A carbon interstitial defect (C_i) in Al3InP4 in P-43m, #215 (ordered phase of the alloy) was studied in r2SCAN with HSE06 band edges (remark: a lower state may be missing), where its q_min (lowest stable charge state) equals -1 e.